* LaAlCrS4 [I4/mcm]: r2SCAN+rVV10 magnetic moment 0.00 μB per atom
* Si3I4Cl4 [C2, No. 5]: rev-vdW-DF2 magnetic moment 0.00 μB per atom
* NbVCo4 [F-43m]: DFT-LDA magnetic moment 0.00 μB per atom
* ordered Be3As0.5P1.5 [C2, No. 5]: r2SCAN meta-GGA magnetic moment 0.00 μB per atom
* Ba2AuSb [Fm-3m]: r2SCAN+rVV10 magnetic moment 0.00 μB per atom
* PrZn [Cmcm]: DFT (PBE) (remark: 4f moments left out) magnetic moment 0.00 μB per atom
* Na3Co2O5 [P2_1/m, No. 11]: r2SCAN+U (remark: the magnetic order is undecided) magnetic moment 0.10 μB per atom
* Bi2Mn4Se7 [R3m, No. 160]: r2SCAN+rVV10 magnetic moment 0.00 μB per atom
* Hg4OF2 [Cc, No. 9]: r2SCAN+rVV10 magnetic moment 0.00 μB per atom
* Cu3TiS3I [R3m, No. 160]: DFT (PBE) magnetic moment 0.00 μB per atom
* SrCoF5 [C2/c]: r2SCAN+U magnetic moment 0.00 μB per atom
* PbSnS2 [Pmc21]: HSEsol magnetic moment 0.00 μB per atom
* LiGd2AuO6 [P2_1/c, No. 14]: DFT (PBE) magnetic moment 0.00 μB per atom
* LuMoO4(IO3) [P-1, No. 2]: r2SCAN+D4 magnetic moment 0.00 μB per atom
* BaLaRu2O6 [R32]: r2SCAN meta-GGA magnetic moment 0.30 μB per atom
* Rb2PdBr4 [P4/mmm]: r2SCAN+rVV10 magnetic moment 0.00 μB per atom
* K4SnSe4 [P-42_1c, No. 114]: DFT (PBE) magnetic moment 0.00 μB per atom
* Mg5AsN2I [P4/mmm, No. 123]: DFT (PBE) magnetic moment 0.00 μB per atom
* Ta3W2Si3B [P6_3/mcm, No. 193]: r2SCAN meta-GGA magnetic moment 0.00 μB per atom
* Ba2Zn2Sb3As [P4mm]: r2SCAN+rVV10 magnetic moment 0.00 μB per atom
* Li5SbS [R3m, No. 160]: r2SCAN meta-GGA magnetic moment 0.00 μB per atom
* Co2Ga5Ge [C2/m, No. 12]: r2SCAN meta-GGA magnetic moment 0.04 μB per atom
* KBaNb2O6 [P4/mmm, No. 123]: DFT (PBE) magnetic moment 0.00 μB per atom
* AgFeCl6 [P2_1/m, No. 11]: r2SCAN+U+rVV10 magnetic moment 0.00 μB per atom